Computed values

| Compound | Space group | Method | Remark | Result |
|---|---|---|---|---|
| Sr2Zn(BO3)2 | C2/m, no. 12 | r²SCAN | - | calculated smallest valence-to-conduction band separation at the same k-point 4.63 eV |
| RuHBrCl6 | C2 | HSE | - | calculated smallest valence-to-conduction band separation at the same k-point 1.62 eV |
| CsCmTe2 | R-3m, no. 166 | r2SCAN+rVV10 | - | calculated smallest valence-to-conduction band separation at the same k-point 1.73 eV |
| LaAcFeN3 | P21/m, no. 11 | r²SCAN | - | calculated smallest valence-to-conduction band separation at the same k-point 0.79 eV; calculated band gap with SOC 0.72 eV |
| Pr(SO4)(OH) | P21/c, no. 14 | HSE | 4f levels left out | calculated smallest valence-to-conduction band separation at the same k-point 7.55 eV |
| YAuSnTe3 | Pnma, no. 62 | r2SCAN+rVV10 | - | calculated smallest valence-to-conduction band separation at the same k-point 1.10 eV; calculated band gap with SOC 0.64 eV |
| RbCl2F7 | P-1, no. 2 | r²SCAN | - | calculated smallest valence-to-conduction band separation at the same k-point 3.34 eV |
| BiTiSbO6 | P-31c, no. 163 | r²SCAN | - | calculated smallest valence-to-conduction band separation at the same k-point 2.07 eV; calculated band gap with SOC 1.96 eV |
| PaU2S6 | Immm, no. 71 | HSE | - | calculated smallest valence-to-conduction band separation at the same k-point 0.86 eV |
| Sr4GeTeBr2 | P2/m, no. 10 | HSE | - | calculated smallest valence-to-conduction band separation at the same k-point 0.53 eV; calculated band gap with SOC 0.53 eV; calculated min. direct gap (incl. SOC) 0.53 eV |
| Cs2LiCoO4 | Fddd, no. 70 | HSE | - | calculated smallest valence-to-conduction band separation at the same k-point 2.42 eV |
| Rb3TaS4 | Pnma, no. 62 | HSE | - | calculated smallest valence-to-conduction band separation at the same k-point 3.83 eV; calculated band gap with SOC 3.81 eV; calculated min. direct gap (incl. SOC) 3.81 eV |